Within r2SCAN, V_C near the interface of SiO₂ on the polar faces of 4H-SiC (interface 2: SiO₂ on the (0001̄) C-polar face of 4H-SiC, site 5.8 Å into the 4H-SiC, 4 Si neighbours) (remark: one site in one model; shallow levels aren't counted) is found to have a thermodynamically stable charge state with EF at the 4H-SiC valence band maximum of 2 e and an equilibrium charge state at EF = EC in 4H-SiC of -2 e.